Simulation summary

| Crystal | Space group | Case | Functional | Electron affinity [eV] |
|---|---|---|---|---|
| monoclinic CaSn2Se3 | C2/m | (010) surface plane, 12.7-Å-thick slab | GGA-PBEsol | 4.43 |
| monoclinic Pb4O2SBr2 | C2/m | two-dimensional (2D) nanosheet, thickness 1 layer | HLE16 | 3.96 |